Computed values

a free-standing (100) film of 6 cation layers cut from cubic (fluorite, Fm-3m) CeO2, with 1 H2O taken up on each face per 29 Å² cell | LDA on r2SCAN+rVV10 geometries (remark: not checked against measurements) | energy relative to the bulk cubic (fluorite, Fm-3m) phase and free H2O at 0 K: 235.7 meV per cation